Computed values

| Formula | Symmetry | System | Functional | Abbe's number |
|---|---|---|---|---|
| elpasolite Cs₂KAlF₆ | #225 | gap: HSE06, wavelength: 193, thickness: 500 | an independent-particle absorption spectrum (r2SCAN, shifted to HSE06's gap) | 100.2 |